{"compound": "reaction Ru(C2H5)Cp(CO)* → Ru(C2H5)(Cp)* + CO* on Ru(10-15)", "method": "optB88-vdW//rev-vdW-DF2", "remark": "this method puts whole depositions too far uphill", "reaction energy E_rxn, non-interacting separate adsorbates [eV]": -0.17}
{"compound": "elementary step cyclo[CH₂CH₂CH₂CH₂CH₂CH₂]* → cyclo[CH₂CH₂CH₂CH₂CH₂CH]* + H* on the Cu(111) surface", "method": "r2SCAN+rVV10//rev-vdW-DF2", "remark": "not checked against measurements", "reaction energy E_rxn, non-interacting separate adsorbates [eV]": 0.82}